Computed values

We ran r2SCAN on an O atom (bonded to 1 Ga and 3 Zn; 3.30 Å from the defect) at an O vacancy (charge +2; the missing O was bonded to 4 Zn; nearest metals Zn at 2.1 Å, Zn at 2.4 Å, Zn at 2.5 Å, Zn at 2.9 Å and Ga at 3.0 Å) in a-GaZnO (Ga:Zn = 1:2) (remark: not checked against measurements; a learned potential made the glass; includes a lasting rearrangement of the glass; without the cell's charged background, about 0.2 eV higher per unit of positive charge; with the core hole its sign may differ) and found that its initial-state O 1s binding-energy shift (relative to its element's mean in the defect-free film) is 0.20 eV and its initial-state O 1s binding-energy shift (relative to the same atom without the defect) is 0.03 eV. We ran r2SCAN on an O atom (bonded to 3 Ga; 2.93 Å from the defect) at an O vacancy holding one H (charge +1; as H on metal; the missing O was bonded to 3 Ga; nearest metals Ga at 1.7 Å, Ga at 2.7 Å, Zn at 3.2 Å, Ga at 3.3 Å and Zn at 3.5 Å) in amorphous In-Ga-Zn-O (In:Ga:Zn = 1:2:1) (remark: not checked against measurements; a learned potential made the glass; without the cell's charged background, about 0.2 eV higher per unit of positive charge; with the core hole its sign may differ) and found that its initial-state O 1s binding-energy shift (relative to its element's mean in the defect-free film) is 0.19 eV and its initial-state O 1s binding-energy shift (relative to the same atom without the defect) is -0.07 eV. We ran r2SCAN on an O atom (bonded to 3 In and 1 Zn; 3.16 Å from the defect) at interstitial H (charge -1; as a hydroxyl; nearest metals In at 2.6 Å, In at 2.7 Å, Zn at 2.8 Å, Ga at 2.8 Å and Zn at 3.2 Å) in amorphous In-Ga-Zn-O (In:Ga:Zn = 2:1:1) (remark: not checked against measurements; a learned potential made the glass; it may ionize in a larger cell; metals trap two of the electrons, and in HSE06 such forms are almost never as stable as charge +1; without the cell's charged background, about 0.2 eV higher per unit of positive charge; with the core hole its sign may differ) and found that its initial-state O 1s binding-energy shift (relative to its element's mean in the defect-free film) is 0.08 eV and its initial-state O 1s binding-energy shift (relative to the same atom without the defect) is 0.00 eV. We ran r2SCAN on an O atom (neighbours Ga at 1.86 Å (which has 4 O), Ga at 1.88 Å (4 O), In at 2.43 Å (6 O)) in a-InGaO (In:Ga = 3:1) (quenched structure 2, no defects) (remark: not checked against measurements; a learned potential made the glass) and found that its initial-state O 1s binding-energy shift (relative to its element's mean in the defect-free film) is 0.22 eV. When an O atom (bonded to 3 Ga; to 4 Ga without the defect; 3.75 Å from the defect) at an O vacancy holding two H (charge 0; as two H on metals; the missing O was bonded to 3 Ga; nearest metals Ga at 1.6 Å, Ga at 2.2 Å, Ga at 3.1 Å, Zn at 3.2 Å and Ga at 3.3 Å) in a-GaZnO (Ga:Zn = 2:1) is calculated with r2SCAN (remark: not checked against measurements; a learned potential made the glass; with the core hole its sign may differ), the initial-state O 1s binding-energy shift (relative to its element's mean in the defect-free film) is 0.08 eV and the initial-state O 1s binding-energy shift (relative to the same atom without the defect) is -0.41 eV. When an O atom (bonded to 2 In and 2 Zn; 2.99 Å from the defect) at an O vacancy (charge +2; the missing O was bonded to 1 In, 1 Ga and 2 Zn; nearest metals Ga at 2.0 Å, Zn at 2.1 Å, Zn at 2.6 Å, In at 2.7 Å and Zn at 3.2 Å) in amorphous In-Ga-Zn-O (In:Ga:Zn = 1:1:4) is calculated with r2SCAN (remark: not checked against measurements; a learned potential made the glass; includes a lasting rearrangement of the glass; without the cell's charged background, about 0.2 eV higher per unit of positive charge; with the core hole its sign may differ), the initial-state O 1s binding-energy shift (relative to its element's mean in the defect-free film) is 0.23 eV and the initial-state O 1s binding-energy shift (relative to the same atom without the defect) is 0.28 eV. When an O atom (bonded to 1 In, 1 Ga and 1 Zn; 3.50 Å from the defect) at interstitial H (charge +1; as a hydroxyl; nearest metals In at 2.3 Å, In at 2.6 Å, In at 2.7 Å, In at 2.7 Å and Ga at 3.0 Å) in amorphous In-Ga-Zn-O (In:Ga:Zn = 2:2:1) is calculated with r2SCAN (remark: not checked against measurements; a learned potential made the glass; includes a lasting rearrangement of the glass; without the cell's charged background, about 0.2 eV higher per unit of positive charge; with the core hole its sign may differ), the initial-state O 1s binding-energy shift (relative to its element's mean in the defect-free film) is -0.31 eV and the initial-state O 1s binding-energy shift (relative to the same atom without the defect) is 0.00 eV. We ran r2SCAN on an O atom (bonded to 2 In and 2 Zn; 3.53 Å from the defect) at an O vacancy (charge 0; the missing O was bonded to 3 In and 1 Zn; nearest metals Zn at 1.9 Å, In at 2.1 Å, In at 2.2 Å, In at 2.7 Å and Zn at 3.3 Å) in amorphous In-Zn oxide (In:Zn = 1:1) (remark: not checked against measurements; a learned potential made the glass; the structure isn't a minimum in HSE06; it may ionize in a larger cell; with the core hole its sign may differ) and found that its initial-state O 1s binding-energy shift (relative to its element's mean in the defect-free film) is 0.12 eV and its initial-state O 1s binding-energy shift (relative to the same atom without the defect) is 0.03 eV. When an O atom (bonded to 1 Ga and 2 Zn; 3.08 Å from the defect) at an O vacancy holding one H (charge +1; as H on metal; the missing O was bonded to 1 In, 1 Ga and 2 Zn; nearest metals In at 2.0 Å, Zn at 2.3 Å, Zn at 2.4 Å, Ga at 2.7 Å and Zn at 3.5 Å) in amorphous In-Ga-Zn-O (In:Ga:Zn = 1:1:2) is calculated with r2SCAN (remark: not checked against measurements; a learned potential made the glass; includes a lasting rearrangement of the glass; without the cell's charged background, about 0.2 eV higher per unit of positive charge; with the core hole its sign may differ), the initial-state O 1s binding-energy shift (relative to its element's mean in the defect-free film) is 0.42 eV and the initial-state O 1s binding-energy shift (relative to the same atom without the defect) is 0.49 eV. When an O atom (bonded to 1 In and 2 Ga; 3.69 Å from the defect) at an O vacancy (charge +2; the missing O was bonded to 2 In and 1 Zn; nearest metals In at 2.2 Å, In at 2.4 Å, Zn at 2.6 Å, Zn at 3.7 Å and Zn at 3.7 Å) in reduced-density amorphous InGaZnO4 (ρ = 5.53 g cm⁻³) is calculated with r2SCAN (remark: not checked against measurements; a learned potential made the glass; without the cell's charged background, about 0.2 eV higher per unit of positive charge; with the core hole its sign may differ), the initial-state O 1s binding-energy shift (relative to its element's mean in the defect-free film) is -0.16 eV and the initial-state O 1s binding-energy shift (relative to the same atom without the defect) is -0.08 eV. When an O atom (bonded to 1 In and 2 Ga; 2.62 Å from the defect) at an O vacancy (charge +2; the missing O was bonded to 3 In and 1 Ga; nearest metals Ga at 2.1 Å, In at 2.3 Å, In at 2.4 Å, In at 2.8 Å and Zn at 2.9 Å) in amorphous In-Ga-Zn oxide (In:Ga:Zn = 3:2:1) is calculated with r2SCAN (remark: not checked against measurements; a learned potential made the glass; includes a lasting rearrangement of the glass; without the cell's charged background, about 0.2 eV higher per unit of positive charge; with the core hole its sign may differ), the initial-state O 1s binding-energy shift (relative to its element's mean in the defect-free film) is -0.44 eV and the initial-state O 1s binding-energy shift (relative to the same atom without the defect) is 0.16 eV. When an O atom (bonded to 2 In and 1 Ga; to 2 In and 2 Ga without the defect; 3.35 Å from the defect) at an O vacancy (charge 0; the missing O was bonded to 2 In and 1 Zn; nearest metals In at 2.0 Å, Zn at 2.1 Å, In at 2.6 Å, In at 2.7 Å and Ga at 3.4 Å) in amorphous In-Ga-Zn-O (In:Ga:Zn = 3:1:1) is calculated with r2SCAN (remark: not checked against measurements; a learned potential made the glass; it may ionize in a larger cell; with the core hole its sign may differ), the initial-state O 1s binding-energy shift (relative to its element's mean in the defect-free film) is -0.09 eV and the initial-state O 1s binding-energy shift (relative to the same atom without the defect) is -0.04 eV.